Simulation summary

At the r2SCAN+rVV10 level, AlEt3 adsorbed on hydroxylated monoclinic HfO2(-111), with 2.3 terminal OH, 2.3 bridging OH and 2.3 H2O per nm² (molecular adsorption, coverage 0.76 nm⁻²) (remark: not checked against measurements; counts from the monomer, though the vapour can be largely dimers; a bond of the surface opens) shows an adsorption energy (negative if bound) of -1.91 eV. According to RPBE-D3//r2SCAN+rVV10, RuCpEt(CO)2 adsorbed on α-cristobalite SiO2(101) with 4.9 single silanols per nm² (coverage 0.61 per nm², intact) (remark: the same calculation in r2SCAN+rVV10 missed its lab check) has an adsorption energy (negative if bound) of -0.70 eV. At the rev-vdW-DF2//r2SCAN+rVV10 level, Si$_{2}$Cl$_{6}$ on Si(100)-(2×1) with each dimer atom capped by a single F (molecular adsorption, coverage 0.85 nm⁻²) (remark: not checked against measurements) shows an adsorption energy (negative if bound) of -0.42 eV. At the rev-vdW-DF2 level, CH3C(CH2)OH adsorbed on Mo(110) (remark: this method missed its lab check) shows an adsorption energy E$_{ads}$ (negative = bound) of -1.89 eV and a formation energy w.r.t. CH$_{4}$(g) + H$_{2}$O(g) + H$_{2}$(g) of 1.46 eV. At the rev-vdW-DF2 level, Ru(cymene)(chd) adsorbed on Ru(0001) (chd: 1,3-cyclohexadiene, cymene: p-cymene) (remark: this method missed its lab check) shows an adsorption energy E$_{ads}$ (negative = bound) of -1.84 eV and a ΔE$_{f}$ (vs. Ru(s), CH$_{4}$(g), H$_{2}$(g)) of 14.04 eV. According to RPBE-D3//r2SCAN+rVV10, WCp2H2 adsorbed on hydroxylated α-Al2O3(0001), with 15.3 bridging OH per nm² (molecular adsorption, coverage 0.73 nm⁻²) (remark: not checked against measurements) has an adsorption energy (negative if bound) of -1.05 eV. According to RPA+rSE@PBEsol//r2SCAN+rVV10, NH3 adsorbed on β-Si3N4(0001) with 6.0 Cl and 6.0 NH per nm² (coverage 0.67 per nm², intact) (remark: not checked against measurements) has an adsorption energy (negative if bound) of -0.17 eV. According to vdW-DF2, HfCl$_{4}$/Ta(110), clean surface (molecular adsorption, coverage 0.81 nm⁻²) (remark: the same calculation in r2SCAN+rVV10 missed its lab check; partly dissociated, with a bond stretched by over 18%) has an adsorption energy (negative if bound) of -1.59 eV.